Simulation summary

Formula  Symmetry  System  Theory  Remark  Surface energy [J/m²]
SrCaOs6Pt2Sb24  R-3  (10-11) surface  r²SCAN  may be polar  0.97